Calculated properties

* Rh_6 on low-temperature (α) cristobalite SiO2(101), 4.9 Cl·nm⁻², lowest heaped or upright form: r2SCAN+rVV10 (remark: may include a change of the surface itself; an atom lies within the surface) shortest Rh-Rh distance in the cluster 2.41 Å, distance to the nearest surface O atom 2.20 Å, net Bader charge of the cluster 0.34 e, m_s of the cluster (Hirshfeld, net) 0.1 μB, cluster/support interaction energy with the isolated cluster kept at its adsorbed geometry (positive for attraction) 2.57 eV
* non-crystalline HfO2 with 6.7 surface OH groups per square nanometer, (cyclopentadienyl)tris(dimethylamido)hafnium adsorbed on a full inhibitor layer of iodoethane (bound by EtI → C2H5* + I*; 1.7 per nm²), 1.19 nm² cell: transition-state theory on ωB97M-V//r2SCAN+rVV10 (remark: not checked against measurements; one patch of a glass that a learned potential made; with estimated vibrations) activation energy of non-dissociative desorption at 250 °C (Arrhenius) 1.02 eV, log10[k_des,mol (s⁻¹)] at 150 °C 7.0, log10[k_des,mol (s⁻¹)] at 250 °C 9.3, log10[k_des,mol (s⁻¹)] at 350 °C 10.9
* orthorhombic Hf0.5Zr0.5O2 between TiN(111) electrodes, model's 2 Zr atoms bonded to eight O in the orthorhombic Hf0.5Zr0.5O2 in a stack: PBEsol on r2SCAN geometries (remark: atoms' shifts narrowly missed their lab check; one small model of the interface; the stack's own moments are left out; the shift's zero is unsure by a few tenths of an eV) mean initial-state Zr 3d binding-energy shift (relative to the mean line 3 to 5.5 Å from the metal in the orthorhombic Hf0.5Zr0.5O2) 0.02 eV, lowest initial-state Zr 3d binding-energy shift (relative to the mean line 3 to 5.5 Å from the metal in the orthorhombic Hf0.5Zr0.5O2) 0.00 eV, highest initial-state Zr 3d binding-energy shift (relative to the mean line 3 to 5.5 Å from the metal in the orthorhombic Hf0.5Zr0.5O2) 0.03 eV
* gas-phase dissociation MoO2(Me-amd)⁺ → MoO2⁺ + Me-amd, Me-amd: N,N'-dimethylacetamidinato: ωB97M-V//ωB97X-D3(BJ) (remark: not checked against measurements) dissociation energy at 0 K 6.33 eV
* BN (F-43m), interstitial Co: HSE06 (remark: a lower state may be missing; less sure for a partly filled d or f shell; the host's gap may be too narrow; this method missed its lab check) (+1/+2) CTL above the VBM 1.03 eV, (+1/+2) CTL below the CBM 4.76 eV, (0/+1) CTL above the VBM 3.65 eV, (0/+1) CTL below the CBM 2.14 eV, (−1/0) CTL above the VBM 4.15 eV, (−1/0) CTL below the CBM 1.64 eV
* hydrogen-terminated silicon (100)-(2×1) with one hydrogen atom at each end of every dimer, band of the N-C stretch of CH2 bonded to C and N (mixed with the N-C stretch of CH3 bonded to N; skeletal bend at Hf bonded to three N and Si; the higher in wavenumber of 2 such; 3 modes per cell) at the reacting site after the step Si-H* + Hf(NEtMe)4 → Si-Hf(NEtMe)3* + HNEtMe, 1.2 nm² cell: PBEsol (remark: not checked against measurements; the product may have lower forms; rough, from few k-points) absolute IR intensity A per cell (E ∥ surface, both directions summed) 68 km/mol
* clean C54-TiSi2(001) surface, reaction HfCp2Me2 → Hf(C5H5)2Me* + Me* (with further changes of bonds; HfCp2Me2 = bis(cyclopentadienyl)dimethylhafnium), 1.57 nm² cell, gas at 10 Pa: transition-state theory on optB88-vdW//r2SCAN+rVV10 (remark: r2SCAN+rVV10 missed its lab check on sticking probabilities; a lower path may exist; a lower, reacted state exists; other bonds change too; the product can fall back, so it assumes a further step that takes 1 s; the slab has a lower form; with estimated vibrations) log₁₀ of the net reaction rate per surface site (s⁻¹) at 150 °C, side reactions ignored -3.0, log₁₀ of the net reaction rate per surface site (s⁻¹) at 250 °C, side reactions ignored -3.6, log₁₀ of the net reaction rate per surface site (s⁻¹) at 350 °C, side reactions ignored -5.4, log₁₀ of the net reaction rate per surface site (s⁻¹) at 450 °C, side reactions ignored -6.8
* amorphous InGaZnO4 (cooled at 270 K/ps), O atom (bonded to 1 In, 1 Ga and 2 Zn; 3.51 Å from the defect) at an O vacancy (charge 0; the missing O was bonded to 2 In and 2 Zn; nearest metals Zn at 1.7 Å, In at 1.9 Å, In at 2.1 Å, Zn at 2.6 Å and Zn at 3.2 Å): r²SCAN (remark: such values missed their lab check; a learned potential made the glass) nuclear quadrupole coupling constant C_Q of ¹⁷O 2.73 MHz, η (EFG) 0.22